First-principles data

- C6H6N2O2Te [P-1, No. 2]: rVV10 conduction-band effective mass 2.23 m_e
- SrCu3Ge4O12 [Im-3, No. 204]: r2SCAN (remark: doubtful) conduction-band effective mass 4.36 m_e